Calculated properties

Calculations on PtPd3 (I4/mmm) with r2SCAN meta-GGA yield a DOS within ~0.2 eV of EF of 1.965 states/eV per atom, a ⟨vF⟩ of 2.655 10⁵ m/s, a direction-averaged Drude plasma frequency of 6.759 eV, an in-plane Drude plasma frequency of 6.921 eV, a c-axis Drude plasma frequency of 6.423 eV and a direction-averaged ρλ of 4.660 10⁻¹⁶ Ω m².

With HSE06 hybrid DFT, we obtain for Mg6S2Te3Se (P1) a computed energy band gap of 3.12 eV.

With DFT-LDA, we obtain for AuBSe2 (I-42d) an electron effective mass of 0.08 m_e.

With r2SCAN meta-GGA, we obtain for MnAu2 (I4/mmm) (remark: without LO-TO splitting) a highest optical phonon frequency at Γ of 177 1/cm.

With HSE06 hybrid DFT, we obtain for Ti2Mo2C3N (Cmmm) a DOS within ~0.2 eV of EF of 0.220 states/eV per atom.

Calculations on TaV3 (Fm-3m) with RPA@r2SCAN yield an E_form of 0.03 eV per atom.

With PET-OMat-S (machine-learned potential), we obtain for WTiSi2 (P21/m) a B0 of 185 GPa.

Calculations on SnGeS4 (I-4) (+4.5% biaxial strain in the (100) plane) with HSE06 hybrid DFT yield a lowest Γ-point phonon frequency excluding acoustic modes (imaginary reported as negative) of 74.15 1/cm.

Calculations on MgBe2ZnS4 (P-42m) with r2SCAN meta-GGA yield a hole effective mass mh* harmonically averaged over directions of 0.544 m_e and a maximum phonon frequency at Γ (simulation cell) of 556.8 1/cm.

Calculations on Mn2SnNi9 (P-3m1) with MACE-MPA-0 (machine-learned potential) (remark: without LO-TO splitting) yield a highest optical phonon frequency at Γ of 285 1/cm.

With DFT (PBEsol), we obtain for YHfIr2Al (I-4m2) an E_form of -0.82 eV per atom.

With DFT (PBEsol), we obtain for TaNb5In2 (I4/mmm) a lowest Γ-point phonon frequency excluding acoustic modes (imaginary reported as negative) of 89.41 1/cm.

With SCAN, we obtain for Sc2PO (R-3m) a DOS within ~0.2 eV of EF of 0.340 states/eV per atom and a ⟨vF⟩ of 5.660 10⁵ m/s.

Calculations on Sr4PbS5 (I4/mmm) with WC yield an E_form of -2.02 eV per atom.

With DFT (PBEsol), we obtain for BaLaAuGa (F-43m) a C44 of 21.34 GPa, a Poisson's ratio (Voigt–Reuss–Hill average) of 0.337, a longitudinal wave velocity of the polycrystalline aggregate of 2.998 km/s, a transverse wave speed cT in a polycrystalline solid of 1.485 km/s and an elastic Debye temperature θD of 163.3 K.

Calculations on SrPb3O4 (Pm) with r2SCAN+rVV10 yield an electron effective mass of 0.35 m_e.